Calculated properties

L12 Fe3Ga (Pm-3m) by WC → net moment 1.7 μB per atom
hexagonal TaAsI (P-6m2, No. 187) by PET-OMat-S (machine-learned potential) (remark: doubtful: it includes the strain energy of another functional's geometry) → energy of formation 0.0 eV per atom
rhombohedral BiAlO3, at 10 GPa by HSE → theoretical smallest direct gap 3.925 eV
cubic CuTe (F-43m, No. 216) by GGA-PBEsol → energy of formation 0.0 eV per atom [experiment: CuTe (Pmmn): formation enthalpy -0.13 eV/atom (298 K)]